Computed values

Compound  Case  Method  Remark  Core-level Mo 3d5/2 binding energy (from the Fermi level, calibrated to one measured line) [eV]  Core-level Mo 3d5/2 binding-energy shift (relative to the substrate's own line) [eV]
bare Mo(110)  surface Mo atom (bonded to H and 10 Mo, and to F of the adsorbate; level with the adsorbate-free surface's top heavy atom) beside reacted HF (split into F (on Mo) and H (on Mo)), coverage 0.89 per nm²  RPBE ΔSCF on r2SCAN+rVV10 geometries  its lab check passed, but had no case like this; other products may be lower  227.91  0.01